With DFT-LDA, we obtain for TiSnSSe3 in Pm (remark: doubtful: it includes the strain energy of another functional's geometry) an E_f of -0.72 eV/atom.
With DFT-LDA, we obtain for ScBiSe3 (scandium bismuth selenide) in R3m (remark: doubtful: it includes the strain energy of another functional's geometry) an E_f of -1.00 eV/atom.
With r2SCAN+rVV10, we obtain for BaLu2O4 (barium lutetium oxide) in Fd-3m an E_f of -3.59 eV/atom.
Calculations on La3SO3 in R-3 with optPBE-vdW (remark: doubtful: it includes the strain energy of another functional's geometry) yield an E_f of -3.29 eV/atom.
Calculations on Ga2MgGeO6 in C2/c with DFT-LDA (remark: doubtful: it includes the strain energy of another functional's geometry) yield an E_f of -2.13 eV/atom.
With DFT-LDA, we obtain for Sn5PbSeS5 in P1 (remark: doubtful: it includes the strain energy of another functional's geometry) an E_f of -0.52 eV/atom.
With r2SCAN+SOC, we obtain for IrPd2Te6 (iridium palladium telluride) in P-31m (remark: doubtful: it includes the strain energy of another functional's geometry) an E_f of -0.34 eV/atom.
Calculations on Mg4SiGeO8 in F-43m with SevenNet-0+D3(BJ) (machine-learned potential) yield an E_f of -2.68 eV/atom.
With HSE06 hybrid DFT, we obtain for WSeTe in Pmmn (remark: doubtful: it includes the strain energy of another functional's geometry) an E_f of -0.36 eV/atom.
With SCAN+rVV10, we obtain for YScPt intermetallic in P-62m (remark: doubtful: it includes the strain energy of another functional's geometry) an E_f of -1.19 eV/atom.
With GGA-PBEsol, we obtain for Ti2NbSiC4 in Pm (remark: doubtful: the cells may differ in a second way, such as a distortion that only some of them made, so their differences needn't come from the stated change) an E_f of -0.10 eV/atom.
Calculations on ZrTiV4Ge4 (zirconium titanium vanadium germanide) in P4/m with GGA-PBEsol yield an E_f of -0.43 eV/atom.